Within one-shot HSE06 on r2SCAN+rVV10 orbitals and geometries, an isolated slab with 6 metal-atom layers built from bulk P21/c ZrO₂ in the (1̄11) orientation (2×1 cell, bare, 2 La_Zr + 1 V_O per 89 Å² cell, dopants in the second cation layer) (remark: not checked against measurements) is found to have a solution energy (taking up hexagonal La2O3 and giving off monoclinic ZrO2) of 0.744 eV per La. An O atom (bonded to 3 In and 1 Zn; 2.69 Å from the defect) at an O vacancy holding two H (charge +2; as one H on metal and a hydroxyl; the missing O was bonded to 4 In; nearest metals In at 2.2 Å, In at 2.2 Å, In at 2.5 Å, Zn at 3.0 Å and In at 3.1 Å) in In-Ga-Zn oxide (amorphous, 2:1:3 metal atomic ratio) was studied in LAK on r2SCAN geometries (remark: such values missed their lab check; a learned potential made the glass; includes a lasting rearrangement of the glass), where its quadrupole coupling C_Q of ¹⁷O equals -1.71 MHz. Mg/Sn co-doped zinc-blende AlN (16.7% Mg and 16.7% Sn, as fractions of cation sites) (σ = 0, single SQS configuration, Al₃₂Mg₈Sn₈N₄₈) was studied in GGA-PBEsol (remark: not checked against measurements), where its lattice constant a equals 4.518 Å. Within binary-encounter-Bethe (BEB) theory on G0W0 levels//ωB97X-D3(BJ), gaseous Zr(OMe)4(NHMe2) (name: (dimethylamine)tetramethoxozirconium) (remark: not checked against measurements) is found to have a total electron-impact ionization cross section at 10 eV of 0.157 Å², a total electron-impact ionization cross section at 12 eV of 1.68 Å², a total electron-impact ionization cross section at 15 eV of 4.58 Å², a total electron-impact ionization cross section at 20 eV of 11.9 Å², a total electron-impact ionization cross section at 30 eV of 22.5 Å² and a total electron-impact ionization cross section at 50 eV of 31.7 Å². A Mg–Cu defect pair (Mg_{Si}–Cuᵢ) in quartz (SiO₂) [No. 154] (charge -1, atom: Mg with 4 O at 1.85 to 1.95 Å, part of the defect) was studied in r2SCAN meta-GGA, where its Bader charge of Mg (ground state) equals 1.67 e. Within PBEsol ΔSCF on r2SCAN+rVV10 geometries, a surface Pt atom (bonded to 9 Pt, and to N of the adsorbate; 0.2 Å above the adsorbate-free surface's top heavy atom; one of 2 alike) beside intact adsorbed SiMe2(NMe2)2 on bare Pt(111) surface (coverage 0.94 × 10¹⁴ cm⁻²) (remark: its lab check passed, but had no case like this) is found to have a core-level Pt 4f7/2 binding energy (from the Fermi level, calibrated to one measured line) of 71.08 eV and a core-level Pt 4f7/2 binding-energy shift (relative to the substrate's own line) of 0.02 eV. An O atom (neighbours Ga at 1.82 Å (which has 4 O), Zn at 2.03 Å (4 O), In at 2.11 Å (6 O)) in In-Ga-Zn oxide (amorphous, 1:2:1 metal atomic ratio) (defect-free quenched configuration #8, spectral broadening 1 eV, measured ZnO peak used as the energy calibration standard) was studied in r2SCAN with a full core hole (remark: such values missed their lab check; a learned potential made the glass), where its onset of the O K-edge absorption (where the cross-section reaches 0.25 Mb) equals 531.86 eV, its centroid of the O K-edge absorption (over 528 to 548 eV) equals 538.38 eV, its peak energy of the O K-edge absorption (1st of 3 peaks) equals 533.6 eV, its peak energy of the O K-edge absorption (2nd of 3 peaks) equals 537.6 eV and its peak energy of the O K-edge absorption (3rd of 3 peaks) equals 543.2 eV. Within r2SCAN+rVV10, wurtzite GaN co-doped with Sr (8.33% of cation sites) and Sn (8.33% of cation sites) (zero stress, single Ga₄₀Sr₄Sn₄N₄₈ SQS, monodomain state) (remark: this method missed its lab check) is found to have a piezoelectric constant d33 of 3.7 pm/V, a piezoelectric constant d31 of -1.9 pm/V, a piezoelectric constant d15 of -4.6 pm/V and a piezoelectric constant d33,f of a clamped film (along c) of 2.50 pm/V. Within LAK on r2SCAN geometries, heavily doped CdTe (F-43m) with 3.12% substitution of Te by Cl ([Cl] = 4.5×10²⁰ cm⁻³) (ordered neutral dopants, r2SCAN+rVV10 lattice parameters of the pristine host, spin-orbit coupling neglected) (remark: not checked against measurements; the Fermi level is uncertain; the sampled k-points may miss some valleys) is found to have a Fermi level above the conduction band edge of 0.902 eV. A B–Ti defect pair (B_{Mg}–Ti_{Mg}) in MgO [No. 225] (charge +1, spin 1, about C1 symmetry, nucleus: O with 1 B at 1.39 Å, 3 Mg at 2.11 to 2.26 Å and 1 Ti at 2.25 Å, 2.25 Å from the atom with the most spin) was studied in r2SCAN on HSE06 geometries (remark: in a test radical the isotropic part was over 25% off the all-electron value), where its isotropic ¹⁷O hyperfine coupling a equals -10.3 MHz and its axial ¹⁷O hyperfine coupling b (A∥ = a + 2b) equals 0.59 MHz. The reaction C=C + NH3 → C(NH2)-CH of one molecule with one C=C bond in a-C:H (36 at.% H, C₉₆H₅₄) (lowest among the bonds of this kind examined) was studied in rev-vdW-DF2 on r2SCAN+rVV10 geometries (remark: the same calculation in r2SCAN+rVV10 missed its lab check on reaction energies; the glass is a bond-switching model), where its reaction energy (from the free gas and the empty glass, negative if favourable) equals -0.93 eV. Within ωB97M-V//ωB97X-D3(BJ), the gas-phase protolysis MoBr4 + H2O2 → Mo(OOH)Br3 + HBr (remark: this method missed its lab check on activation energies) is found to have an activation enthalpy at 298 K (from separated reactants, triplet path) of 8.7 kJ/mol. the aqueous oxidation of the Si-B bond of SiH2(OH)-BH3⁻ (a cluster model of boron-doped silicon) by H2O2 with F⁻ (one-step oxidation by 1 molar preassociated etchant with 3 added explicit waters) was studied in ωB97M-V/C-PCM//B3LYP-D4 (remark: this method missed its lab check; the change with temperature is unreliable; continuum solvation is poor at so high a charge), where its log10 of the Eyring rate per bond in s⁻¹ (80 °C, 1 mol/L of preassociated etchant) equals -8.8. An O atom (bonded to 2 In and 1 Ga at 1.92 to 2.17 Å) in amorphous In-Ga oxide (In:Ga = 3:1) (defect-free, quenched sample 5) was studied in HSE06 on r2SCAN geometries (remark: such values missed their lab check; a learned potential made the glass), where its quadrupole coupling C_Q of ¹⁷O equals 3.08 MHz. The reaction HCl(g) → HCl(surface, split or whole) on 4H-SiC(000-1), with one H on each top C atom, after adsorbing 4.1 HCl per nm² (0.98 nm² cell) was studied in r2SCAN+rVV10 (remark: this method missed its lab check on metals; a rebuilt layer, which a real surface needn't reach; on the hexagonally stacked one of this polytype's two terraces), where its mean reaction energy (from zero up to this coverage) equals -0.68 eV and its mean reaction energy (from 3.1 per nm² up to this coverage) equals -0.51 eV. A C atom (in C3H8AlO2; bonded to 3 H and C; one of 2 alike) of the adsorbed product of the step O-AlMe(OiPr)* + H2O → O-Al(OH)(OiPr)* + CH4 (earlier: AlMe2(OiPr) monomer binds at O-H and loses Me as CH4) on amorphous Ta₂O₅ surface at a coverage of 4.7 OH per nm² (coverage 0.79 × 10¹⁴ cm⁻²) was studied in PBEsol ΔSCF on r2SCAN+rVV10 geometries (remark: its lab check passed, but had no case like this; one small patch, and a learned potential made the glass; the surface is metastable, as it has a lower form; the product may have lower forms), where its core-level C 1s binding energy (from the vacuum level of the adsorbate-free surface, calibrated to one measured line) equals 289.19 eV.